Calculated properties

La1 Ni7 Y1 (R3m) | DFT (PBEsol) | heat of formation -0.34 eV/atom
Hf2 S4 Se2 Ta1 (C2/m), two-dimensional (2D) nanosheet, number of layers: 1 | HSE06+D3(BJ) (remark: doubtful: it includes the strain energy of another functional's geometry) | heat of formation -1.35 eV/atom
Ir2O2F3 (C2/c) | HSE06 hybrid DFT (remark: doubtful: it includes the strain energy of another functional's geometry) | heat of formation -1.17 eV/atom
Ga5N2PAs2 (R3m) | r2SCAN meta-GGA | heat of formation -0.23 eV/atom
B1 Te1 Zr2 (P63/mmc) | r2SCAN meta-GGA | heat of formation -0.95 eV/atom
Ga2 S1 Te2 (Imm2) | HSE06 hybrid DFT | heat of formation -0.53 eV/atom
K2Li2TiSe4 (C222) | r2SCAN meta-GGA | heat of formation -1.47 eV/atom
CaLa4Y (P4/mmm) | HSE06 hybrid DFT (remark: doubtful: it includes the strain energy of another functional's geometry) | heat of formation 0.03 eV/atom